First-principles data

Experimentally, Cu2HgSiSe4 (wurtz-stannite, Pmn21) has a density of 6.248 g/cm³ (300 K, X-ray). Calculations on Cu2HgSiSe4 (I-4) with PBE yield an a-axis length of 5.719 angstrom, a c lattice constant of 11.48 angstrom, a density of 5.943 g/cm³ and a mean NN distance of 2.416 angstrom. With revPBE, we obtain for BiFe2AlO6 (R3) an effective mass of electrons of 1.71 m₀. Calculations on MnFeP2 (Cm) with AM05 yield a density of states N(E) averaged over approximately E_F ± 0.4 eV of 0.767 states/eV per atom, a near-E_F spin polarization of -7.80 % and a maximum site-projected spin moment of 0.496 μ_B. Calculations on La2AgGe3Si3 (Amm2) with revPBE yield a computed band gap E_g of 0.00 eV. With r2SCAN, we obtain for SnSi2C3 (Cm) a computed minimum direct energy gap of 1.628 eV. Calculations on C15 CaPd2 (Fd-3m) (under 1.5 GPa) with r2SCAN yield a density of states N(E) averaged over approximately E_F ± 0.2 eV of 0.497 states/eV per atom. Calculations on YSc5N6 (Pmmm) (+0.8% isotropic strain within the (001) plane) with r2SCAN yield a volume per atom of 12.2 A^3/atom. With PBE, we obtain for TiMoSi4 (F222) ([100] axis strained uniaxially by +2%) a density of states N(E) averaged over approximately E_F ± 0.2 eV of 0.388 states/eV per atom. Calculations on CrNbSe4 (P-6m2) with rVV10 (remark: doubtful) yield a volume per atom of 21.3 A^3/atom. Calculations on an atomically thin sheet of Mo2SeTe3 (+0.5% in-plane uniaxial strain perpendicular to the shortest lattice vector) with r2SCAN (remark: doubtful) yield an IP of 4.93 eV. With PBE+D3(BJ), we obtain for MgSn3O4 (Cm) ([001] axis strained uniaxially by +1.2%) an average lateral strain of -0.155 %. With PET-OMAD-S (machine-learned potential), we obtain for VNbCN (P4/mmm) (-2.4% isotropic strain within the (001) plane) a volume per atom of 9.4 A^3/atom. Calculations on SnPSe3 (P21/c) (under uniaxial strain of -3% in the [100] direction, other dimensions fixed) with PBE yield a mean NN distance of 2.352 angstrom, a shortest bond length from P to its first coordination sphere of 2.198 angstrom and a longest P bond length in the first coordination shell of 2.254 angstrom. With PBE, we obtain for LuSiGeNbO8 (I-4m2) (under 4 GPa) a lowest ω_opt(Γ) (< 0 if imaginary) of 92.31 cm-1, a mean clamped-ion dielectric constant of 4.659, a directionally averaged long-wavelength refractive index of 2.158 and a n_e − n_o of 0.088. Calculations on MnBr2 (C2/m) (+1.6% biaxial strain in the (001) plane, other dimensions held) with HSEsol yield a net magnetization of 0.00 μB/atom. With PBE, we obtain for Ge5Sn3 (P3m1) ([0001] axis strained uniaxially by -3.6%) (remark: doubtful) an elastic strain energy of 12.41 meV per atom.